Computed values

r2SCAN run on IrNi4Sc5 (P4/mmm) finished: Drude plasma frequency = 5.26 eV, rms Fermi velocity ⟨v_F²⟩^(1/2) = 5.41 ×10⁵ m/s, ρλ = 10.1 ×10⁻¹⁶ Ω m², plasma frequency along the direction where it is lowest = 5.18 eV, largest principal value of ωp = 5.30 eV, resistivity–mean free path product along the best axis = 9.68 ×10⁻¹⁶ Ω m²